rhombohedral Al₅P₃As₂ (R3m), Sb-on-As substitution (site 1 of 2), 1 in 6 by PBE0@PBE -> calculated largest energy gap near the Fermi level 2.289 eV, calculated E_LUMO − E_HOMO 2.289 eV
orthorhombic Ge₃SiO₈ (Cmmm), In-on-Si substitution, 1 in 4 by PET-OMat-S (machine-learned potential) -> energy of substitution 5.4 eV
CsCl-type FeAl, (110)-oriented surface, 4.1 Å film by GGA-PBE -> mean NN distance 2.571 Å, film thickness measured between the outermost atomic centers 2.793 Å, shortest interatomic distance d_min 2.571 Å
orthorhombic ZrTiN₂ (Pmmn), neutral vacant Ti site, 32-atom cell, from the pure elements by GGA-PBEsol (remark: doubtful: it includes the strain energy of another functional's geometry) -> energy of formation 3.8 eV
tetragonal LiBGeO₄ (I4̄), Mg-on-Li substitution, under -1.2% of biaxial strain in the (001) plane, 1 in 8 by PET-OMAD-S (machine-learned potential) -> energy of substitution -0.3 eV
monoclinic ZrTiS₄ (P2₁/m) by HSE -> calculated energy gap 1.3 eV
trigonal PtSeTe (P3m1), (112̄0)-oriented surface, 7.8 Å film by r²SCAN (remark: doubtful: it includes the strain energy of another functional's geometry) -> surface energy γ 0.9 J/m2
AlBN2 (Cm), (010) surface, 6.8 Å film by GGA-PBEsol -> surface energy γ 1.6 J/m2
tetragonal SrAl₄ (I4/mmm) by GGA-PBE -> cell parameter a 4.461 Å, lattice parameter c 11.27 Å, density 2.897 g/cm³, mean NN distance 2.807 Å, shortest interatomic distance d_min 2.619 Å [expt.: a = 4.46 Å (BaAl4 type (D1_3), X-ray diffraction), density = 2.948 g/cm³ (X-ray density)]
trigonal Se (P3₂21), neutral H interstitial defect, 27-atom cell, from the pure elements by PBE+D3 (remark: doubtful: it includes the strain energy of another functional's geometry) -> energy of formation 1.0 eV
InScAl2O6 (P21/c), (001) surface, 7.7 Å film by GGA-PBE -> mean NN distance 1.853 Å, film thickness measured between the outermost atomic centers 6.724 Å, shortest interatomic distance d_min 1.725 Å
rock-salt ScSb (Fm3̄m), (001)-oriented surface, 5.9 Å film by GGA-PBEsol (remark: doubtful) -> near-Fermi-level density of states (DOS, window half-width ≈ 0.2 eV) 0.141 states/eV per atom